Simulation summary

A Na dopant on a Ca site in Ca₃InO in No. 221 (8.33% Na substitution) was studied in r²SCAN, where its change in volume per atom equals -0.291 %.
Within r²SCAN, a Cd dopant on a Cu site in SrCu₂O₂ in No. 141 (25% Cd substitution) is found to have a change in volume per atom of 15.36 %.
Within r²SCAN, a Ge dopant on an In site (site 2 of 4) in ordered InAs₀.₅Sb₀.₅ in No. 1 (1 out of 16) (remark: doubtful: the k-mesh, or the interpolation on it, may be too coarse) is found to have a change in volume per atom of -0.490 %.
A Na dopant on a Li site in Li₆UO₆ in No. 166 (16.7% Na substitution) was studied in HSE06 (remark: doubtful: two programs disagree under PBEsol), where its change in volume per atom equals 2.582 %.
A Re dopant on a Mo site (next to 8 Mo) in ordered W₀.₂₅Mo₀.₇₅ in No. 225 (1 out of 24) was studied in r²SCAN (remark: doubtful: the k-mesh, or the interpolation on it, may be too coarse), where its change in volume per atom equals 0.036 %.
O substituting for F (next to 1 Sc) in ScAg2CoF7 in Imma (1 in 28) was studied in r²SCAN (remark: not the ground state; doubtful: the cells may be in different spin or electronic states, so their differences needn't come from the stated change), where its change in volume per atom equals -0.698 %.
Rh substituting for Ir in Ir4Cu3O12 in Im-3 (1 in 8) was studied in r²SCAN (remark: doubtful), where its change in volume per atom equals -0.204 %.
A Sc dopant on an Ag site in AgNCO in No. 63 (12.5% Sc substitution) was studied in r2SCAN+rVV10 (remark: doubtful), where its change in volume per atom equals -1.127 %.